First-principles data

## α-cristobalite SiO2(101) with 4.9 single silanols per nm², band of the O-H stretch of hydrogen-bonded OH bonded to Si (one mode per cell) at the reacting site after the step Hf-O-H* + SiMe3(NMe2) → Hf-O-SiMe3* + HNMe2 (earlier: HfCl4 binds at O-H and loses Cl as HCl, then H2O replaces the grafted group's Cl with OH, releasing HCl (three times)), 1.6 nm² cell
r2SCAN+rVV10 results
remark: the product may have lower forms
mean length of the stretching bonds: 0.979 Å
Cartesian force constant between the bond's two atoms (along the bond): 41.2 eV/Å²
hydrogen-bond length from H to O: 1.83 Å